Calculated properties

According to HSE06 hybrid DFT, Ca on Ga's site next to Sn on Ga's site in wurtzite GaN (P63mc) (charge +1, spin 1/2, about C1 symmetry, nucleus: Ga with 4 N at 1.92 to 1.99 Å, 1.99 Å from the atom with the most spin) (remark: the isotropic part lacks core polarization) has a smallest-magnitude principal value of the ⁶⁹Ga hyperfine tensor of -75.9 MHz, a ⁶⁹Ga principal hyperfine coupling constant (second largest in magnitude) of -79.4 MHz and a ⁶⁹Ga principal hyperfine coupling constant (largest in magnitude) of -83.9 MHz.

At the HSE06 hybrid DFT level, a pair made of titanium substituting for gallium and lithium substituting for gallium in beta-Ga₂O₃ (C2/m) (charge +2, spin 3/2, on the Ga site with 4 O at a mean 1.84 Å and the Ga site with 6 O at a mean 2.00 Å, about Cs symmetry, nucleus: Ga with 6 O at 1.93 to 2.06 Å, 4.4 Å from the atom with the most spin, mean of 2 alike) (remark: the ground state is unsure; the isotropic part lacks core polarization) shows a smallest-magnitude principal value of the ⁶⁹Ga hyperfine tensor of -18.4 MHz, a ⁶⁹Ga principal hyperfine coupling constant (second largest in magnitude) of -18.8 MHz and a ⁶⁹Ga principal hyperfine coupling constant (largest in magnitude) of -19.2 MHz.